DFT results

We ran r2SCAN+rVV10 on LiBa2Pd4Bi3 [P-4m2, No. 115] and found that its resistivity times mean free path along worst axis is 78.8 ×10⁻¹⁶ Ω m².

We ran r2SCAN+rVV10 on C3H14F2N2O13S2U2 [P21, No. 4] and found that its electrons per atom (filled shells, U 5f) is 2.6, its band centre from the valence band top (filled shells, U 5f) is -1.61 eV, its electrons per atom (filled shells, C 2p) is 3.0, its band centre from the valence band top (filled shells, C 2p) is -3.77 eV, its electrons per atom (filled shells, O 2p) is 4.7 and its band centre from the valence band top (filled shells, O 2p) is -2.45 eV.